First-principles data

VAu4 (I4/m, #87), ↑↑↓ by r2SCAN (remark: doubtful) → total energy difference ΔE relative to the FM-initialised state -83.85 meV per V atom
rutile VO2 (P42/mnm, #136), 90° magnetic spiral by PBEsol → total energy difference ΔE relative to the FM-initialised state 47.32 meV per V atom